Within DFT (r2SCAN), the (0 1 0) facet of Nb2VC3 (C2/m) is found to have a work function of 3.80 eV.

The (110) surface of Sr7Pb3N2 (Pmna) was studied in DFT (r2SCAN), where its surface energy equals 0.71 J/m2.

Within DFT (r2SCAN), K4ZnF6 (R-3c) is found to have a shear modulus of 20 GPa and a Young's modulus of 51 GPa.

Within r2SCAN+rVV10, La3BiO (Pm-3m) is found to have an energy of formation of -1.71 eV/atom.

Within DFT (r2SCAN), Ag2HgSiS4 (I-42m) is found to have a volume of 22.4 Å³/atom.

LaIrCu (Imma) was studied in Eliashberg theory (on r2SCAN's linear response, with PBEsol's spin-orbit correction), where its product of λ and the phonons' mean square energy in r2SCAN, with any correction for spin-orbit coupling equals 56 meV² and its logarithmic mean energy of the phonons that couple in r2SCAN, with any correction for spin-orbit coupling equals 9.3 meV.

BeAl2S4 (I-42m) was studied in Boltzmann equation in r2SCAN, where its share of the lattice thermal conductivity that is tunnelling between modes at 300 K by the Boltzmann equation in r2SCAN equals 0.37 %, its ratio of the best direction's lattice thermal conductivity to the worst's at 300 K by the Boltzmann equation in r2SCAN equals 1.05, its lattice thermal conductivity in its worst direction at 300 K by the Boltzmann equation in r2SCAN equals 26.91 W/(m K), its mean width of the phonons, as a share of their frequency, in r2SCAN at 300 K equals 0.5 % and its mean lattice thermal conductivity in r2SCAN at 300 K equals 27.4 W/(m K).

Within DFT (r2SCAN), the (011) surface of LiTaSiO5 (P21/c) is found to have a surface energy of 1.19 J/m2.

Within DFT (r2SCAN), spinel tritin tetranitride is found to have a calculated band gap of 0.92 eV. Measurements on it find a band gap of 1.55 eV (γ, spinel).

Within DFT (r2SCAN), Zn2PN3 (Cmc21) is found to have a lattice thermal conductivity in its best direction at 300 K by the Boltzmann equation in r2SCAN of 33.87 W/(m K).

Within rev-vdW-DF2, BiSbTe2 (P3m1) is found to have a density of 7.09 g/cm³, an energy above competing phases of 42 meV/atom and a states at Fermi level of 0.02 per eV per atom.

Ce3Th4O14 (C2/m) was studied in DFT (r2SCAN), where its bulk modulus equals 195 GPa.